MgPt2Al (space group P4/mmm) by DFT (r2SCAN) => solar absorption efficiency of a flat surface 36 %, Q$_{LSP}$ (−ε′/ε″) at 250 nm 0.02, reflectivity at 250 nm 34 %, T$_{vis}$ (daylight, 10 nm thick film) 29 %, ΔR between polarizations at 250 nm 7 points, ratio of the two largest principal plasma energies (smaller/larger) 0.84
C14 Zn$_2$Mg by DFT (r2SCAN) => solar absorption efficiency of a flat surface 23 %, Q$_{LSP}$ (−ε′/ε″) at 250 nm 3.19, reflectivity at 250 nm 82 %, T$_{vis}$ (daylight, 10 nm thick film) 10 %
AuNa$_2$ (space group I4/mcm) by DFT (r2SCAN) => solar absorption efficiency of a flat surface 24 %, Q$_{LSP}$ (−ε′/ε″) at 555 nm 3.24, reflectivity at 555 nm 82 %, T$_{vis}$ (daylight, 10 nm thick film) 66 %, ΔR between polarizations at 555 nm 20 points
Ga$_4$Sr (space group I4/mmm) by DFT (r2SCAN) => solar absorption efficiency of a flat surface 38 %, Q$_{LSP}$ (−ε′/ε″) at 350 nm 0.71, reflectivity at 350 nm 66 %, T$_{vis}$ (daylight, 10 nm thick film) 16 %, ΔR between polarizations at 350 nm 8 points
SnAg$_2$Li$_2$ (space group R-3m) by DFT (r2SCAN) => solar absorption efficiency of a flat surface 33 %, Q$_{LSP}$ (−ε′/ε″) at 633 nm 0.60, reflectivity at 633 nm 63 %, T$_{vis}$ (daylight, 10 nm thick film) 37 %, ΔR between polarizations at 633 nm 19 points, ratio of the two largest principal plasma energies (smaller/larger) 1
Bi$_2$Tl$_2$Pt (space group P4bm) by r²SCAN+rVV10 => solar absorption efficiency of a flat surface 35 %, volume-normalized absorption cross-section of a small spherical particle in water, averaged over λ = 400–700 nm 13.3 μm² per μm³
AcLiSb$_2$Se (space group P4/nmm) by r²SCAN+rVV10 => solar absorption efficiency of a flat surface 41 %, Q$_{LSP}$ (−ε′/ε″) at 1064 nm 2.09, reflectivity at 1064 nm 66 %, T$_{vis}$ (daylight, 10 nm thick film) 66 %, ΔR between polarizations at 1064 nm 70 points
NiAs-type PtBi (space group P63/mmc) by r²SCAN+rVV10 => solar absorption efficiency of a flat surface 29 %, volume-normalized absorption cross-section of a small spherical particle in water, averaged over λ = 400–700 nm 17.0 μm² per μm³
HgMg$_3$Sr (space group P4/nmm) by DFT (r2SCAN) => solar absorption efficiency of a flat surface 25 %, Q$_{LSP}$ (−ε′/ε″) at 300 nm 2.29, reflectivity at 300 nm 72 %, T$_{vis}$ (daylight, 10 nm thick film) 24 %
SnIn$_4$ (space group I4/m) by r²SCAN+rVV10 => solar absorption efficiency of a flat surface 11 %, Q$_{LSP}$ (−ε′/ε″) at 633 nm 2.10, reflectivity at 633 nm 88 %, T$_{vis}$ (daylight, 10 nm thick film) 13 %, ΔR between polarizations at 633 nm 3 points, mean imaginary relative permittivity ε″ due to interband transitions in the 800–2500 nm range 54.3
LuSi2 (space group P6/mmm) by DFT (r2SCAN) => solar absorption efficiency of a flat surface 29 %, Q$_{LSP}$ (−ε′/ε″) at 633 nm 0.73, reflectivity at 633 nm 71 %, T$_{vis}$ (daylight, 10 nm thick film) 17 %
InSr$_2$N (space group Cmcm) by DFT (r2SCAN) => solar absorption efficiency of a flat surface 54 %, Q$_{LSP}$ (−ε′/ε″) at 633 nm 0.00, reflectivity at 633 nm 44 %, T$_{vis}$ (daylight, 10 nm thick film) 42 %
Cs2AuSn2 (space group Cmcm) by DFT (r2SCAN) => solar absorption efficiency of a flat surface 56 %, Q$_{LSP}$ (−ε′/ε″) at 555 nm 0.00, reflectivity at 555 nm 45 %, T$_{vis}$ (daylight, 10 nm thick film) 41 %, ΔR between polarizations at 555 nm 42 points
Mo$_2$Hf (space group P6$_3$/mmc) by DFT (r2SCAN) => solar absorption efficiency of a flat surface 36 %, Q$_{LSP}$ (−ε′/ε″) at 450 nm 0.07, reflectivity at 450 nm 58 %, ΔR between polarizations at 450 nm 0 points
AuCa (space group Pnma) by DFT (r2SCAN) => solar absorption efficiency of a flat surface 37 %, Q$_{LSP}$ (−ε′/ε″) at 633 nm 1.13, reflectivity at 633 nm 66 %, T$_{vis}$ (daylight, 10 nm thick film) 52 %, ΔR between polarizations at 633 nm 28 points, ratio of the two largest principal plasma energies (smaller/larger) 0.92
Sn$_2$Mg$_2$Ba (space group P4/nmm) by DFT (r2SCAN) => solar absorption efficiency of a flat surface 49 %, Q$_{LSP}$ (−ε′/ε″) at 555 nm 0.00, reflectivity at 555 nm 42 %, T$_{vis}$ (daylight, 10 nm thick film) 22 %, ΔR between polarizations at 555 nm 15 points
Ga$_4$Zn$_4$Au (space group I4/mmm) by DFT (r2SCAN) => solar absorption efficiency of a flat surface 11 %, Q$_{LSP}$ (−ε′/ε″) at 633 nm 1.89, reflectivity at 633 nm 87 %, T$_{vis}$ (daylight, 10 nm thick film) 12 %, ΔR between polarizations at 633 nm 5 points, mean imaginary relative permittivity ε″ due to interband transitions in the 800–2500 nm range 77.0
Cu$_2$PdMg$_6$ (space group I4/mmm) by DFT (r2SCAN) => solar absorption efficiency of a flat surface 22 %, Q$_{LSP}$ (−ε′/ε″) at 633 nm 0.94, reflectivity at 633 nm 76 %, T$_{vis}$ (daylight, 10 nm thick film) 22 %
Sc$_2$YSbTe$_2$ (space group P6$_3$/mmc) by DFT (r2SCAN) => solar absorption efficiency of a flat surface 57 %, Q$_{LSP}$ (−ε′/ε″) at 633 nm 0.00, reflectivity at 633 nm 31 %, T$_{vis}$ (10 nm film) 52 %
Al$_2$Au$_2$Sr (space group I4/mmm) by DFT (r2SCAN) => solar absorption efficiency of a flat surface 32 %, Q$_{LSP}$ (−ε′/ε″) at 633 nm 0.56, reflectivity at 633 nm 63 %, T$_{vis}$ (daylight, 10 nm thick film) 25 %, ΔR between polarizations at 633 nm 18 points, ratio of the two largest principal plasma energies (smaller/larger) 1
Pd$_2$CaP$_2$ (space group I4/mmm) by DFT (r2SCAN) => solar absorption efficiency of a flat surface 51 %, Q$_{LSP}$ (−ε′/ε″) at 800 nm 0.08, reflectivity at 800 nm 44 %, T$_{vis}$ (daylight, 10 nm thick film) 36 %, ΔR between polarizations at 800 nm 21 points, ratio of the two largest principal plasma energies (smaller/larger) 0.73
IrZr$_2$ (space group I4/mcm) by r²SCAN+rVV10 => solar absorption efficiency of a flat surface 41 %, Q$_{LSP}$ (−ε′/ε″) at 633 nm 0.00, reflectivity at 633 nm 55 %, T$_{vis}$ (daylight, 10 nm thick film) 21 %, ΔR between polarizations at 633 nm 5 points, mean imaginary relative permittivity ε″ due to interband transitions in the 800–2500 nm range 49.7
SnSc (space group I4$_1$/amd) by DFT (r2SCAN) => solar absorption efficiency of a flat surface 46 %, Q$_{LSP}$ (−ε′/ε″) at 633 nm 0.00, reflectivity at 633 nm 53 %, T$_{vis}$ (daylight, 10 nm thick film) 18 %, ΔR between polarizations at 633 nm 15 points, ratio of the two largest principal plasma energies (smaller/larger) 1
VTiSiC (space group P-3m1) by DFT (r2SCAN) => solar absorption efficiency of a flat surface 46 %, Q$_{LSP}$ (−ε′/ε″) at 633 nm 0.00, reflectivity at 633 nm 50 %, T$_{vis}$ (daylight, 10 nm thick film) 27 %, ΔR between polarizations at 633 nm 7 points